Calculations on AuCaIn₄IrSr [P1] with DFT-LDA (remark: doubtful: it includes the strain energy of another functional's geometry) yield an energy of mixing from Sr2IrAuIn4 and Ca2IrAuIn4 in the Amm2 structure of 2.952 meV/atom.